{"compound": "Rb2Pd3Se4", "space_group": "Fddd", "system": "Ba on Rb's site", "method": "HSE06", "remark": "further charges may be stable", "donor level (+/0) above E_v [eV]": 1.52, "donor level (+/0) below E_c [eV]": 0.11}